1. Co₃Ir₂ (Immm), (001) face, 6.5 Å film: r²SCAN (remark: doubtful: it includes the strain energy of another functional's geometry) surface energy 2.7 J/m²
2. PtSmSi₃ (I4mm), (100) face, 4.3 Å film: PET-OMat-S (machine-learned potential) surface energy 1.0 J/m²
3. ZnLi (Fd-3m), (001) face, 7.4 Å film: rSCAN (remark: doubtful: it includes the strain energy of another functional's geometry) surface energy 0.9 J/m²
4. In2AlAs2Sb (Imm2), (010) surface, 4.3 Å film: PBE (remark: doubtful: it includes the strain energy of another functional's geometry) surface energy 0.4 J/m²
5. TiN, (001) face, 10.5 Å film: PBE (remark: doubtful: it includes the strain energy of another functional's geometry) surface energy 1.1 J/m²
6. MoWGe₂Si₂ (Amm2), (010) face, 7.0 Å film: revPBE (remark: doubtful: it includes the strain energy of another functional's geometry) surface energy 1.8 J/m²
7. α-PbO2-type SnO₂, (001) face, 5.3 Å film: CHGNet 0.3.0 (machine-learned potential) surface energy 1.0 J/m²
8. ordered In₀.₅Ga₀.₅Sb (P3m1), (11-20) face, 6.8 Å film: PBEsol+D3 (remark: doubtful: it includes the strain energy of another functional's geometry) surface energy 0.6 J/m²
9. ZnHgSeTe (P3m1), (11-20) face, 10.8 Å film: SCAN (remark: doubtful: it includes the strain energy of another functional's geometry) surface energy 0.2 J/m²
10. FeSi-type ZrSb, (001) face, 5.6 Å film: BLYP (remark: doubtful: it includes the strain energy of another functional's geometry) surface energy -0.1 J/m²
11. PtGe₂ (Pnnm), (010) face, 12.4 Å film: revPBE (remark: doubtful: it includes the strain energy of another functional's geometry) surface energy 1.1 J/m²
12. CuBi (P6₃/mmc), (11-20) face, 6.6 Å film: WC surface energy 0.9 J/m²
13. L10 PdFe, (110) face, 7.6 Å film: PBEsol surface energy 2.2 J/m²
14. K₂S (Fm-3m), (111) face, 12.9 Å film: PBE surface energy 0.2 J/m²
15. Li4Cu2AgAl (R-3m), (11-20) surface, 6.4 Å film: PET-OMat-S (machine-learned potential) surface energy 0.7 J/m²
16. TaZrC₂ (P4/mmm), (110) face, 4.6 Å film: LDA (remark: doubtful: it includes the strain energy of another functional's geometry) surface energy 2.1 J/m²
17. MoTaCN (P-6m2), (11-20) face, 10.8 Å film: PET-OMAD-S (machine-learned potential) surface energy 1.5 J/m²
18. CoCu₂O₃ (Pmmn), (100) face, 7.6 Å film: PBE (remark: not the ground state) surface energy 0.5 J/m²
19. Tl₃AsSe₃ (R3m), (11-20) face, 9.7 Å film: revPBE (remark: doubtful: it includes the strain energy of another functional's geometry) surface energy 0.0 J/m²
20. MgSiN₂ (R-3m), (11-20) face, 7.1 Å film: LDA (remark: doubtful: it includes the strain energy of another functional's geometry) surface energy 2.8 J/m²
21. AuNa₂ (I4/mcm), (101) face, 6.6 Å film: PBEsol surface energy 0.4 J/m²
22. B2 AlRu (Pm-3m), (110) face, 12.7 Å film: PBEsol surface energy 2.6 J/m²
23. MgNaAs (P4/nmm), (100) face, 10.9 Å film: PET-OMAD-S (machine-learned potential) surface energy 0.6 J/m²
24. rock-salt RbCl, (001) face, 6.7 Å film: LDA (remark: doubtful: it includes the strain energy of another functional's geometry) surface energy 0.2 J/m²